DFT results

With TASK, we obtain for a regular Sn-Al bond with added F near the interface of amorphous Al2O3 on SnO(001) (0.7 Å into the SnO from interface 1) (remark: one site in one model; one charge is only metastable; the passivant doesn't stay bonded at the defect; the same calculation in HSE06 missed its lab check) a transition level above valence band of SnO (+1/-1) of -0.44 eV.